Computed values

Q: What does r2SCAN give for amorphous Co68B22P10 (at.%) (remark: a learned potential made the glass)?
A: The volumetric mass density is 7.850 g/cm^3, the average atomic coordination is 11.6, the average bond length is 2.370 Å and the formation energy per atom is -0.0716 eV/atom.

Q: What does r2SCAN+rVV10 give for amorphous Hf0.76Al0.24O0.75N0.75 (remark: a learned potential made the glass)?
A: The volumetric mass density is 8.837 g/cm^3, the Young's modulus of elasticity is 173 GPa, the average cation CN is 5.54, the average bond length is 2.083 Å and the formation energy per atom is -2.58 eV/atom.

Q: What does r2SCAN give for amorphous Co70Fe15P15 (at.%) (remark: a learned potential made the glass)?
A: The volumetric mass density is 8.099 g/cm^3, the average atomic coordination is 12.2, the average bond length is 2.505 Å and the formation energy per atom is -0.0635 eV/atom.

Q: What does r2SCAN+rVV10 give for amorphous Sb60Te19S21 (at.%) (remark: a learned potential made the glass)?
A: The volumetric mass density is 5.539 g/cm^3, the Young's modulus of elasticity is 26.2 GPa, the average atomic coordination is 2.74, the average bond length is 2.779 Å and the formation energy per atom is -0.0147 eV/atom.

Task: estimate the r2SCAN+rVV10 result for amorphous HfO2–La2O3 (92.5 mol% HfO2, 7.5 mol% La2O3) (remark: a learned potential made the glass).
Answer: volumetric mass density 8.985 g/cm^3, Young's modulus of elasticity 141 GPa, average cation CN 6.53, average bond length 2.167 Å and formation energy per atom -3.76 eV/atom

Task: estimate the r2SCAN+rVV10 result for amorphous (Ta2O5)0.408(SrO)0.592 (remark: a learned potential made the glass).
Answer: volumetric mass density 6.626 g/cm^3, Young's modulus of elasticity 64.8 GPa, average cation CN 6.27, average bond length 2.270 Å and formation energy per atom -3.21 eV/atom

Q: What does r2SCAN+rVV10 give for amorphous Sn15Ge20As30Te35 (at.%) (remark: a learned potential made the glass)?
A: The volumetric mass density is 5.526 g/cm^3, the Young's modulus of elasticity is 29.5 GPa, the average atomic coordination is 3.00, the average bond length is 2.685 Å and the formation energy per atom is 0.0175 eV/atom.

Q: What does r2SCAN+rVV10 give for amorphous Ge25Te35Se40 (at.%) (remark: a learned potential made the glass)?
A: The volumetric mass density is 4.785 g/cm^3, the Young's modulus of elasticity is 17.4 GPa, the average atomic coordination is 2.52, the average bond length is 2.509 Å and the formation energy per atom is -0.0802 eV/atom.

Task: estimate the r2SCAN+rVV10 result for amorphous Ge20Te50Se25S5 (at.%) (remark: a learned potential made the glass).
Answer: volumetric mass density 4.965 g/cm^3, Young's modulus of elasticity 19.0 GPa, average atomic coordination 2.47, average bond length 2.564 Å and formation energy per atom -0.0407 eV/atom

Q: What does r2SCAN+rVV10 give for amorphous Hf0.6Y0.34Si0.06O0.73N0.73 (remark: a learned potential made the glass)?
A: The volumetric mass density is 7.983 g/cm^3, the Young's modulus of elasticity is 137 GPa, the average cation CN is 5.72, the average bond length is 2.190 Å and the formation energy per atom is -2.69 eV/atom.

Task: estimate the r2SCAN+rVV10 result for amorphous Al63B31Si6 oxide (remark: a learned potential made the glass).
Answer: volumetric mass density 2.696 g/cm^3, Young's modulus of elasticity 107 GPa, average cation CN 4.12, average bond length 1.702 Å and formation energy per atom -2.96 eV/atom

Task: estimate the r2SCAN+rVV10 result for amorphous Ge30Te30As20Sb20 (remark: a learned potential made the glass).
Answer: volumetric mass density 5.547 g/cm^3, Young's modulus of elasticity 31.0 GPa, average atomic coordination 3.06, average bond length 2.657 Å and formation energy per atom 0.0835 eV/atom

Q: What does r2SCAN+rVV10 give for amorphous Ti61Ge39 oxide (remark: a learned potential made the glass)?
A: The volumetric mass density is 3.973 g/cm^3, the Young's modulus of elasticity is 94.1 GPa, the average cation CN is 5.03, the average bond length is 1.882 Å and the formation energy per atom is -2.66 eV/atom.

Q: What does r2SCAN give for amorphous Ni61Pt22B17 (remark: a learned potential made the glass)?
A: The volumetric mass density is 12.16 g/cm^3, the average atomic coordination is 11.7 and the average bond length is 2.467 Å.

Task: estimate the r2SCAN+rVV10 result for amorphous Ge30S32Te20Se18 (remark: a learned potential made the glass).
Answer: volumetric mass density 3.905 g/cm^3, Young's modulus of elasticity 18.5 GPa, average atomic coordination 2.62, average bond length 2.382 Å and formation energy per atom -0.171 eV/atom

Q: What does r2SCAN+rVV10 give for amorphous (B2O3)0.28(SiO2)0.485(Y2O3)0.235 (remark: a learned potential made the glass)?
A: The volumetric mass density is 3.336 g/cm^3, the Young's modulus of elasticity is 73.6 GPa, the average cation CN is 4.50, the average bond length is 1.884 Å and the formation energy per atom is -3.11 eV/atom.